Computed values

Compound; Symmetry; System; Functional; Remark; Result; measured
monoclinic Mo2Sn2S5Se3; Cm; two-dimensional structure, 1-layer; r2SCAN+D3(BJ)-ATM; -; cleavage energy 0.3 J/m²; -
orthorhombic Pt2TiZrSi2; Pmc21; (010)-oriented surface, 22.3 Å thick film; HSE; -; theoretical band gap 0.0 eV; -
AgGaS2; P3m1; -; GGA-PBEsol; -; "shear modulus (Hill average) 27.22 GPa; Young's modulus (Hill average) 74.01 GPa; elastic constant C11 122.9 GPa; elastic constant C12 60.11 GPa; elastic constant C13 61.29 GPa; elastic constant C33 194.7 GPa"; AgGaS2 (I-42d): shear modulus = 19 GPa, Young's modulus = 52 GPa
monoclinic Li8TeSe3O16; P2; neutral vacancy on the lithium sublattice (site 3 of 5), 28 atoms/cell; PBEsol+SOC; -; "net spin moment of the cell 1 μB; largest orbital moment on one atom, in size 0.001 μB"; -
Ga3Al2NP4; Cm; (010) surface, 7.5 Å film; r²SCAN; -; electron affinity 3.9 eV; -
Rh2Zn4GeSi; P-6m2; Pt substituting for Rh (next to 3 Ge and 8 Zn), 1 in 8; r2SCAN+SOC; -; density of states within about 0.4 eV of the Fermi level 0.168 states/eV per atom; -
tetragonal MgCs2Cl4; I4/mmm; (100)-oriented surface, 10.1 Å thick film; rev-vdW-DF2; -; ionization potential 5.8 eV; -
BaSr2Cu; R3m; Ca substituting for Sr (site 2 of 2), 1 in 14; mBEEF; -; density of states within about 0.4 eV of the Fermi level 1.004 states/eV per atom; -
trigonal Sc4C2F3; P-3m1; -; rVV10; -; formation energy -2.2 eV per atom; -
trigonal CoIrGeO6; P-31m; -; LDA; -; theoretical band gap 0.0 eV; -
monoclinic Ge2Si; C2; (100)-oriented surface, film thickness: 8.3 Å, termination: H; PET-OMat-S (machine-learned potential); -; surface energy relative to the bulk and H2 molecules 0.339 J/m²; -
zeta-V4C3; -; -; r2SCAN+D3(BJ)-ATM; -; volume 10 Å³ per atom; -
AlGaSbAs; Cmmm; -; PET-OMAD-S (machine-learned potential); -; "longitudinal speed of sound in a polycrystal 4.142 km/s; transverse speed of sound in a polycrystal 2.077 km/s; elastic Debye temperature 230.8 K"; -
tetragonal GaAu2Y3; P4/mmm; (110)-oriented surface, 5.0 Å thick film; HISS; -; density of states within about 0.2 eV of the Fermi level 0.977 states/eV per atom; -
tetragonal AuCoSr2N; P4/mmm; neutral gold-on-strontium antisite, 30 atoms/cell; GGA-PBEsol; -; density of states within about 0.4 eV of the Fermi level 0.444 states/eV per atom; -
triclinic GaZn3Sr3; P-1; (001)-oriented surface, 14.6 Å thick film; PET-MAD-S 1.6 (machine-learned potential); doubtful: the cell's symmetry or starting geometry may have kept it from a lower structure; surface energy 0.7 J/m²; -